Compound & System & Functional & Remark & Thermochemical threshold at 0 K [eV] \\
\hline
gas-phase dissociative electron attachment e⁻ + RhCp → Rh + Cp⁻ & - & r2SCAN-D4//ωB97X-D3(BJ) & not checked against measurements; a ground state's spin is unsure; an atom's spin-orbit lowering may be too small & 1.43 \\
the gas-phase ion-pair formation e⁻ + mmp → CH3OCH2C(CH3)2⁺ + O⁻ + e⁻ & parent molecule: 1-methoxy-2-methyl-2-propoxyl radical & ωB97M-V//ωB97X-D3(BJ) & not checked against measurements & 9.07 \\
the gas-phase dissociative ionization e⁻ + ZnMe(OMe) → Zn(OMe) + CH3⁺ + 2 e⁻ & - & ωB97M-V//ωB97X-D3(BJ) & not checked against measurements & 12.99 \\
I atom elimination from MoO$_2$I upon gas-phase electron capture to leave the MoO$_2$⁻ anion & - & CCSD(T)//ωB97X-D3(BJ) & not checked against measurements; some of this molecule's thresholds have a large triples correction & 1.17 \\
gas-phase dissociative electron attachment e⁻ + (SiH2O)3 → H5O3Si3 (SMILES O1[SiH]O[SiH2]O[SiH2]1) + H⁻ & parent molecule: cyclotrisiloxane & ωB97M-V//ωB97X-D3(BJ) & not checked against measurements & 3.28 \\
reaction GeF$_4$(PH$_3$)(g) + e⁻ → GeF$_4$⁺(g) + PH$_3$(g) + 2e⁻ & - & r2SCAN-D4//ωB97X-D3(BJ) & not checked against measurements & 14.46 \\
gas-phase dissociative ionization e⁻ + InH3(NMe3) → InH2(NMe3)⁺ + H + 2 e⁻ & - & ωB97M-V//ωB97X-D3(BJ) & not checked against measurements & 8.61 \\
the gas-phase dissociative electron attachment e⁻ + PtO(OH) → Pt(OH) + O⁻ & - & r2SCAN-D4//ωB97X-D3(BJ) & not checked against measurements & 3.35 \\